Calculated properties

formula; symmetry; functional; remark; formation energy [eV/atom]
Sr2TiSnO6; Fm-3m; r2SCAN meta-GGA; -; -2.99
YSc2P3; P4/mmm; BLYP; -; -1.60
CoPd; R-3m; DFT (PBEsol); not the ground state; 0.16
Cr8HfTi2Zr; P3m1; PET-OMat-S (machine-learned potential); -; -0.07